{"compound": "C₁₆H₁₈OS", "space_group": "P1̄, no. 2", "method": "r2SCAN + SOC", "valence spin splitting [meV]": 0.00, "valence spin splitting coefficient α [eV Å]": 0.00, "conduction spin splitting [meV]": 0.00, "conduction spin splitting coefficient α [eV Å]": 0.00}
{"compound": "K2MgCdSb2", "space_group": "P-4m2", "method": "r2SCAN + SOC", "valence spin splitting [meV]": 0.00, "conduction spin splitting [meV]": 0.00, "conduction spin splitting coefficient α [eV Å]": 0.14}
{"compound": "BaVO₂(SeO₃)F", "space_group": "Pbca, no. 61", "method": "r2SCAN + SOC", "valence spin splitting [meV]": 0.00, "valence spin splitting coefficient α [eV Å]": 0.00, "conduction spin splitting [meV]": 0.00, "conduction spin splitting coefficient α [eV Å]": 0.00}
{"compound": "FrNa₂P", "space_group": "Pmmn, no. 59", "method": "r2SCAN + SOC", "valence spin splitting [meV]": 0.00, "valence spin splitting coefficient α [eV Å]": 0.00, "conduction spin splitting [meV]": 0.00, "conduction spin splitting coefficient α [eV Å]": 0.00}